Computed values

Within r2SCAN+rVV10, BiSbSe3 (R3m) is found to have a magnetic moment of 0.00 μ_B/atom.

Within r2SCAN meta-GGA, monoclinic CdPd5 (C2/m) (remark: the magnetic order is undecided) is found to have a magnetic moment of 0.09 μ_B/atom.

Within r2SCAN meta-GGA, Y3Zn (Pnma) is found to have a magnetic moment of 0.24 μ_B/atom.

Within r2SCAN meta-GGA, cubic GaRhSc2 (Fm-3m) is found to have a magnetic moment of 0.00 μ_B/atom.

Cu2HgGa (P4/nmm) was studied in r2SCAN meta-GGA, where its magnetic moment equals 0.00 μ_B/atom.

Within r2SCAN meta-GGA, triclinic Mo17Ti3FeNiS39 (P1) (remark: the magnetic order is undecided) is found to have a magnetic moment of 0.07 μ_B/atom.

Zr2Ta4C5 (C2/m) was studied in r2SCAN meta-GGA, where its magnetic moment equals 0.00 μ_B/atom.

Within r2SCAN+rVV10, monoclinic Cd10LaCa11As9Se9 (Cm) is found to have a magnetic moment of 0.00 μ_B/atom.

Within r2SCAN meta-GGA, trigonal LaBa3BC25F5 (P3) is found to have a magnetic moment of 0.00 μ_B/atom.

cubic Mo3As (Pm-3n) was studied in r2SCAN meta-GGA, where its magnetic moment equals 0.00 μ_B/atom.

Within r2SCAN meta-GGA, triclinic Al4Zn4Mg3Cu5LiSe16 (P1) is found to have a magnetic moment of 0.00 μ_B/atom.

monoclinic InY2RbSe4 (P2/m) was studied in r2SCAN+rVV10, where its magnetic moment equals 0.00 μ_B/atom.